Al6 Cu1 Si2 in P$\bar{6}$2m, hexagonal by DFT-PBEsol (remark: without LO-TO splitting) -> maximum zone-center phonon frequency (no LO-TO splitting) 364 cm-1
Re4 S4 Se1 Te3 in R3m, rhombohedral by PET-OMat-S (machine-learned potential) (remark: without LO-TO splitting) -> maximum zone-center phonon frequency (no LO-TO splitting) 438 cm-1
Ni1 Si1 Ta1 in F$\bar{4}$3m, cubic, under an applied pressure of 10 GPa by DFT-r2SCAN (remark: without LO-TO splitting) -> maximum zone-center phonon frequency (no LO-TO splitting) 334 cm-1
B2 Br1 I5 in Pm, monoclinic, under an applied pressure of 4 GPa by PET-OMat-S+D3(BJ) (machine-learned potential) (remark: without LO-TO splitting) -> maximum zone-center phonon frequency (no LO-TO splitting) 754 cm-1
InGa4N4Sb in R3m by PET-OMAD-S (machine-learned potential) (remark: without LO-TO splitting) -> maximum zone-center phonon frequency (no LO-TO splitting) 665 cm-1
Cd6 S1 Se2 Te3 in P3m1, trigonal by PET-OMAD-S (machine-learned potential) (remark: without LO-TO splitting) -> maximum zone-center phonon frequency (no LO-TO splitting) 266 cm-1
Hf1 Ni2 P2 in P$\bar{3}$m1, trigonal by DFT-r2SCAN (remark: without LO-TO splitting) -> maximum zone-center phonon frequency (no LO-TO splitting) 383 cm-1
Al1 B3 Bi2 P2 in Cmm2, orthorhombic by DFT-r2SCAN (remark: without LO-TO splitting) -> maximum zone-center phonon frequency (no LO-TO splitting) 705 cm-1
Hf1 S3 Se1 Ti1 in Cm, monoclinic by rVV10 (remark: doubtful: it relaxed to a cell whose proportions differ from the given one's by over 8%; without LO-TO splitting) -> maximum zone-center phonon frequency (no LO-TO splitting) 328 cm-1
Pd3 Ru1 Si8 in Pm$\bar{3}$m, cubic by SevenNet-0 (machine-learned potential) (remark: without LO-TO splitting) -> maximum zone-center phonon frequency (no LO-TO splitting) 288 cm-1
Fe2 Ir1 Ru1 Si4 Sr2 in C222, orthorhombic by DFT-r2SCAN (remark: doubtful; without LO-TO splitting) -> maximum zone-center phonon frequency (no LO-TO splitting) 422 cm-1
Ag1 Li1 S6 Ta2 in R3, rhombohedral by DFT-PBEsol (remark: without LO-TO splitting) -> maximum zone-center phonon frequency (no LO-TO splitting) 454 cm-1
F6 I1 Na1 in R$\bar{3}$, rhombohedral by DFT-r2SCAN (remark: without LO-TO splitting) -> maximum zone-center phonon frequency (no LO-TO splitting) 578 cm-1
Ge1 Si3 Ti4 in Cmmm, orthorhombic by PET-MAD-S 1.6 (machine-learned potential) (remark: without LO-TO splitting) -> maximum zone-center phonon frequency (no LO-TO splitting) 393 cm-1
Ag2ZnSiS2Te2 in C2 by B3LYP (remark: without LO-TO splitting) -> maximum zone-center phonon frequency (no LO-TO splitting) 467 cm-1
Ta2Nb2AsN3 in Pmm2, +1.6% biaxial strain in the (001) plane, other dimensions held by DFT-r2SCAN (remark: without LO-TO splitting) -> maximum zone-center phonon frequency (no LO-TO splitting) 531 cm-1